Calculated properties

r2SCAN gives InAlSbAs(11$\bar{2}$0) surface [P3m1, No. 156] (8.6 Å thick layer) a theoretical band gap of 1.50 eV.

optB88-vdW predicts that Ag2In5Sn [Cm] has a density of states within about 0.2 eV of the Fermi level of 0.391 states/eV per atom.

PET-OMat-S (machine-learned potential) predicts that ScCoNiGe$_{2}$ [I$\bar{4}$m2, No. 119] has a lowest optical phonon at the zone centre (negative if imaginary) of 130.2 cm⁻¹.

HSE06 predicts that YInSe$_{2}$(11$\bar{2}$0) surface [R3m, No. 160] (4.0 Å thick layer) has an electron affinity of 2.93 eV.

LDA gives Ag$_{2}$MoBr$_{6}$ [R$\bar{3}$, No. 148] (remark: doubtful: it includes the strain energy of another functional's geometry) a formation energy of -0.64 eV/atom.

r2SCAN predicts that Nb-site Cr (Cr$_\text{Nb}$) in ZrNbMn$_{4}$ [F$\bar{4}$3m, No. 216] (on 1 of 4 sublattice sites) has a density of states within about 0.4 eV of the Fermi level of 0.925 states/eV per atom, a spin polarisation near the Fermi level of 30.88 %, a net spin moment of the cell of 23.25 μB and a largest spin moment on one atom of 2.242 μB.

PBEsol predicts that the (10-10) surface of Sc3RuPt2 [P-3m1] (7.9 Å film) has a density of states within about 0.2 eV of the Fermi level of 0.561 states/eV per atom.

HISS predicts that Lu$_{4}$Sc$_{2}$IrO$_{12}$ [P1, No. 1] (remark: doubtful) has an electron effective mass of 2.20 m_e.

r2SCAN predicts that Au$_{8}$AgZn$_{6}$(10$\bar{1}$1) surface [R$\bar{3}$, No. 148] (11.9 Å thick layer) (remark: doubtful: the cells may differ in a second way, such as a distortion that only some of them made, so their differences needn't come from the stated change) has a work function of 4.41 eV.

PBEsol gives a neutral Rh-site vacancy (V$_\text{Rh}$) in full-Heusler LiRhGa$_{2}$ (supercell size: 64 atoms, reference: pure elements) a formation energy of 1.77 eV.

HISS predicts that BiAsS$_{3}$ [Pnma, No. 62] has a theoretical band gap of 1.71 eV.

PBEsol gives NaCaClBr$_{2}$ [Cmcm, No. 63] a bulk modulus of 23 GPa.

HSE06 predicts that Sn-site In (In$_\text{Sn}$) in MgCu$_{2}$SnTe$_{4}$ [I$\bar{4}$2m, No. 121] (on 1 of 4 sublattice sites) (remark: doubtful: it includes the strain energy of another functional's geometry) has a substitution energy of 0.01 eV.

PBEsol gives Sr$_{2}$LaTe$_{3}$(10$\bar{1}$0) surface [P$\bar{3}$m1, No. 164] (11.9 Å thick layer) a surface energy of 0.80 J/m2.

TASK predicts that Mg$_{2}$CdZnTe$_{4}$ [R3m, No. 160] has a theoretical widest gap near the Fermi level of 2.453 eV and a theoretical gap between filled and empty levels of 2.453 eV.

MACE-MPA-0 (machine-learned potential) gives Ru(11$\bar{2}$0) surface [R$\bar{3}$m, No. 166] (6.7 Å thick layer) a surface energy of 3.03 J/m2.

PBEsol predicts that Ir$_{2}$AuZn$_{3}$(110) surface [P4/mmm, No. 123] (6.5 Å thick layer) has a surface energy of 1.68 J/m2.

HSE06 gives NbMo$_{6}$(10$\bar{1}$0) surface [R$\bar{3}$, No. 148] (3.4 Å thick layer) a work function of 4.38 eV.

PBEsol predicts that Nb substituting for Se (site 1 of 2) in beta-SeO2 [Pmc21] (1 in 8) has a net spin moment of the cell of 1 μB and a largest spin moment on one atom of 0.952 μB.

HSE06 predicts that a neutral N interstitial (N$_\text{i}$) in Ba$_{3}$LaO$_{4}$ [C2/m, No. 12] (supercell size: 32 atoms, reference: pure elements) (remark: doubtful: it includes the strain energy of another functional's geometry) has a formation energy of -0.33 eV.

r2SCAN gives Zn-site Cu (Cu$_\text{Zn}$) (site 5 of 5) in Mg$_{2}$Zn$_{5}$S$_{6}$Se [R3m, No. 160] (on 1 of 15 sublattice sites) a substitution energy of 2.05 eV.

r2SCAN+D3(BJ) gives Sn-site Sb (Sb$_\text{Sn}$) (site 4 of 6) in ordered Sn$_{0.5}$Ge$_{0.25}$Si$_{0.25}$ [Pm, No. 6] (on 1 of 12 sublattice sites) a substitution energy of 0.63 eV.

PBEsol predicts that a neutral Nb-site vacancy (V$_\text{Nb}$) in Nb$_{2}$CN [Cmc2$_{1}$, No. 36] (32-atom simulation cell) has a density of states within about 0.4 eV of the Fermi level of 0.480 states/eV per atom.

r2SCAN gives a neutral F-site vacancy (V$_\text{F}$) (site 3 of 3) in a sheet of Sn$_{2}$HfF$_{8}$ (33-atom simulation cell) (remark: doubtful) an electron affinity of 3.15 eV.